| Formula | Symmetry | System | Theory | Electronic permittivity | observed |
|---|---|---|---|---|---|
| chalcopyrite-type ZnSiP2 | - | at the r2SCAN geometry | r²SCAN with independent particles and G0W0's gap | 8.83 | electronic permittivity 9.26 (in the basal plane, 300 K, infrared reflectivity) |
| wurtzite BeO | P63mc, no. 186 | - | r2SCAN | 2.95 | electronic permittivity 3 (alpha, 300 K, approximate) |